According to HSE06-D3//r²SCAN+rVV10, SiH3(NMe2) adsorbed on α-cristobalite SiO2(101) with 4.9 F per nm² (coverage 0.61 per nm², intact) (remark: not checked against measurements) has an adsorption energy, defined as E(adsorbate/surface) − E(surface) − E(free adsorbate) of -0.44 eV.
According to RPBE-D3//r²SCAN+rVV10, BMe3 adsorbed on amorphous Al2O3 with 7.2 OH per nm² (coverage 0.90 per nm², intact) (remark: not checked against measurements; one small patch, and a learned potential made the glass; the surface is metastable, as it has a lower form) has an adsorption energy, defined as E(adsorbate/surface) − E(surface) − E(free adsorbate) of -0.89 eV.
According to RPBE-D3//r²SCAN+rVV10, hexafluoroacetylacetone (enol) adsorbed on Si(100)-(2×1), with one H on each dimer atom (coverage 0.85 per nm², intact) (remark: not checked against measurements; at best metastable, as a reacted form is lower in r2SCAN+rVV10) has an adsorption energy, defined as E(adsorbate/surface) − E(surface) − E(free adsorbate) of -0.26 eV.